r²SCAN+rVV10 predicts that amorphous In75Zn19Sn6 oxide (remark: a learned potential made the glass) has a harmonic vibrational heat capacity per unit mass at 100 K of 0.173 J/g·K, a harmonic vibrational heat capacity per unit mass at 150 K of 0.249 J/g·K, a harmonic vibrational heat capacity per unit mass at 200 K of 0.307 J/g·K, a harmonic vibrational heat capacity per unit mass at 250 K of 0.348 J/g·K, a harmonic vibrational heat capacity per unit mass at 300 K of 0.377 J/g·K and a harmonic vibrational heat capacity per unit mass at 400 K of 0.412 J/g·K.